compound & symmetry & case & method & remark & result \\
\hline
In5GaP4Sb2 & Cm & +1.6% biaxial strain in the (001) plane, other dimensions held & PET-OMat-S (machine-learned potential) & - & E$_{strain}$ 5.155 meV per atom; direction-averaged in-plane stress σ$_{ip}$ (positive for tension) 1.718 GPa \\
CsKIn$_{2}$F$_{6}$ & #146 & +2.4% biaxial strain parallel to (10$\bar{1}$0), zero out-of-plane strain & r2SCAN & - & E$_{strain}$ 3.522 meV per atom; direction-averaged in-plane stress σ$_{ip}$ (positive for tension) 1.573 GPa \\
IrIn$_{2}$BiO$_{8}$ & #65 & biaxially strained by +1.6% in the (001) plane & SevenNet-l3i5 (machine-learned potential) & - & E$_{strain}$ 4.985 meV per atom; direction-averaged in-plane stress σ$_{ip}$ (positive for tension) 3.692 GPa \\
cubic potassium chlorostannate & - & biaxially strained by -1% in the (001) plane & PBEsol & - & E$_{strain}$ 0.679 meV per atom; direction-averaged in-plane stress σ$_{ip}$ (positive for tension) -0.243 GPa \\
hafnium(IV) oxide & #60 & -0.75% strain applied along the [001] axis & MS-PBEl & - & E$_{strain}$ 0.559 meV per atom; σ$_{uniaxial}$ (tensile > 0) -1.700 GPa \\
Sn$_{2}$Ta$_{2}$O$_{7}$ & #12 & biaxially strained by +1% in the (001) plane & PET-OMat-S (machine-learned potential) & - & E$_{strain}$ 1.168 meV per atom; direction-averaged in-plane stress σ$_{ip}$ (positive for tension) 1.294 GPa \\
TaW$_{2}$B$_{4}$ & #71 & [100], [010] shear strain component = +3.38% & PET-MAD-S 1.6 (machine-learned potential) & - & E$_{strain}$ 8.563 meV per atom; τ$_{shear}$ 8.249 GPa \\
HfCuPb & #62 & biaxially strained by +1% in the (100) plane & MACE-MPA-0 (machine-learned potential) & doubtful: it relaxed to a cell whose proportions differ from the given one's by over 8% & E$_{strain}$ 1.789 meV per atom; direction-averaged in-plane stress σ$_{ip}$ (positive for tension) 1.396 GPa \\
AgHg$_{2}$GaTe$_{4}$ & #121 & biaxially strained by -0.75% in the (001) plane & mBEEF & - & E$_{strain}$ 0.449 meV per atom; direction-averaged in-plane stress σ$_{ip}$ (positive for tension) -0.337 GPa \\
Be$_{3}$Zn$_{3}$S$_{4}$Te$_{2}$ & #156 & biaxially strained by +0.75% in the (0001) plane & PBEsol & - & E$_{strain}$ 0.965 meV per atom; direction-averaged in-plane stress σ$_{ip}$ (positive for tension) 1.166 GPa \\
KSeO$_{4}$ & #2 & +1.5% strain applied along the [100] axis & PET-MAD-S 1.6 (machine-learned potential) & - & E$_{strain}$ 0.194 meV per atom; σ$_{uniaxial}$ (tensile > 0) 0.241 GPa \\
Ni$_{3}$ZnO$_{7}$ & #148 & biaxially strained by +1% in the (0001) plane & PET-MAD-S 1.6 (machine-learned potential) & - & E$_{strain}$ 2.222 meV per atom; direction-averaged in-plane stress σ$_{ip}$ (positive for tension) 3.514 GPa \\